Relaxed structures from a DFT study of the etch step (*Ge)2GeF2 → the surface without it + GeF2(g) (GeF2 leaving; once the site has reacted with 1 HF) on Ge(111), with one H on each top Ge atom

They can include metastable forms, forms that only their symmetry keeps from distorting, and reference structures, such as a clean host or a free molecule. Many lattices were held, and may come from another functional. Learned potentials proposed many of the starting structures, and made any amorphous part.

A slab (2 F, 54 Ge and 18 H atoms), relaxed in r2SCAN+rVV10 with the first 27 atoms held:
74
Lattice="11.9997 0 0 -5.9999 10.3921 0 0 0 25" pbc="T T F"
H 0 0 6
H 4 0 6
H 8 0 6
H -2 3.464 6
H 2 3.464 6
H 6 3.464 6
H -4 6.928 6
H 0 6.928 6
H 4 6.928 6
Ge 0 0 7.541
Ge 4 0 7.541
Ge 8 0 7.541
Ge -2 3.464 7.541
Ge 2 3.464 7.541
Ge 6 3.464 7.541
Ge -4 6.928 7.541
Ge 0 6.928 7.541
Ge 4 6.928 7.541
Ge 0 2.309 8.358
Ge 4 2.309 8.358
Ge 8 2.309 8.358
Ge -2 5.773 8.358
Ge 2 5.773 8.358
Ge 6 5.773 8.358
Ge -4 9.237 8.358
Ge 0 9.237 8.358
Ge 4 9.237 8.358
Ge -0.003 2.325 10.795
Ge 3.996 2.254 10.761
Ge 8.005 2.319 10.797
Ge 5.989 5.726 10.796
Ge -1.981 5.783 10.794
Ge 2.015 5.779 10.797
Ge -4.008 9.216 10.819
Ge 0.048 9.239 10.808
Ge 3.984 9.251 10.81
Ge 3.986 4.539 11.547
Ge 1.983 1.145 11.601
Ge 6.006 1.166 11.609
Ge 10.008 1.171 11.628
Ge 0.017 4.633 11.626
Ge 8.021 4.633 11.616
Ge 5.949 8.035 11.628
Ge -1.965 8.098 11.597
Ge 2.038 8.071 11.701
Ge 2.013 1.209 14.035
Ge 5.974 1.303 14.044
Ge 3.954 4.615 13.953
Ge -1.854 8.163 14.025
Ge 9.955 1.212 14.073
Ge 0.018 4.686 14.073
Ge 8.023 4.676 14.061
H 3.758 6.135 14.121
Ge 6.301 8.233 14.064
Ge 2.172 8.131 14.175
Ge 4.021 0.073 14.834
Ge 7.915 0.09 14.819
Ge 2.003 3.504 14.842
Ge 5.973 3.614 14.842
Ge -3.789 6.978 14.844
Ge 0.112 7.009 14.845
Ge -0.003 0.112 14.859
Ge -1.978 3.523 14.862
F 5.23 7.291 15.392
Ge 3.522 7.711 16.343
H 0.063 0.031 16.405
H 4.012 0.048 16.384
H 7.929 0.175 16.371
H 2.049 3.442 16.383
H -1.991 3.515 16.412
H 5.942 3.588 16.388
H -3.85 7.04 16.388
H -0.006 6.984 16.393
F 3.223 5.97 16.591
